Simulation summary

We ran OFR2 on Bi₂Sb₂Se₃Te₃ (Imm2, #44) (remark: doubtful: it includes the strain energy of another functional's geometry) and found that its ΔEf is -0.03 eV per atom.

When BaGa₂B₂O₇ (Cmcm, #63) is calculated with DFT-LDA (remark: doubtful: it includes the strain energy of another functional's geometry), the ΔEf is -2.60 eV per atom.

We ran r2SCAN+D3(BJ) on BiIn₂YTe₆ (Cm, #8) and found that its ΔEf is -0.64 eV per atom.

When Mg₂Ge₃ (C2/m, #12) is calculated with TM (remark: doubtful: it includes the strain energy of another functional's geometry), the ΔEf is -0.03 eV per atom.

We ran MACE-MPA-0 (machine-learned potential) on La₄PdAuSn₈ (Cm, #8) and found that its ΔEf is -0.70 eV per atom.

When TaVN (P4/nmm, #129) is calculated with DFT (PBEsol), the ΔEf is -1.01 eV per atom.

When AcCd2BiO6 (R3) is calculated with DFT (PBEsol), the ΔEf is -1.65 eV per atom.

We ran HSE06 hybrid DFT on BaPbTa₂S₆ (P4/mmm, #123) (remark: doubtful: it includes the strain energy of another functional's geometry) and found that its ΔEf is -1.08 eV per atom.

When Sc₅BiSiSe₃S₂ (Cm, #8) is calculated with DFT (PBEsol), the ΔEf is -1.34 eV per atom.

We ran r2SCAN meta-GGA on Fe₃Cd₂B₂ (Cmmm, #65) (remark: doubtful: it includes the strain energy of another functional's geometry) and found that its ΔEf is 0.10 eV per atom.

When rhombohedral Ni₃C is calculated with DFT (PBEsol), the ΔEf is 0.01 eV per atom. Measurements on Ni3C (hexagonal, R-3c) find a formation enthalpy of 36 kJ/mol, or 0.0933 eV/atom (298 K).

We ran r2SCAN meta-GGA on MnCo₂Mg₃ (P4/mmm, #123) and found that its ΔEf is 0.22 eV per atom.

When Ni5Au3In4 (P3m1) is calculated with PET-OMat-S (machine-learned potential), the ΔEf is -0.03 eV per atom.

When RuPd₂NiSi₄ (Pm, #6) is calculated with DFT (PBEsol), the ΔEf is -0.63 eV per atom.

When Ta₂B (I4/mcm, #140) is calculated with HSE06 hybrid DFT, the ΔEf is -0.64 eV per atom.

When BaRuAs (P4/nmm) is calculated with r2SCAN+D3(BJ), the ΔEf is -0.76 eV per atom.